At the DFT (LDA) level, Ta2MoGeSi5 (space group Cm) (remark: doubtful: it includes the strain energy of another functional's geometry) shows a formation energy per atom of -0.5 eV atom⁻¹.
At the DFT-PBEsol level, VNbO4 (space group Cmmm) (under uniaxial strain of +2.4% in the [100] direction) shows an a-axis length of 6.726 Å, a unit-cell parameter b of 6.673 Å, a length of lattice vector c of 2.922 Å, a density ρ of 5.263 g/cm^3, a mean nearest-neighbour (NN) spacing of 1.977 Å and a minimum first-shell distance around Nb of 2.002 Å.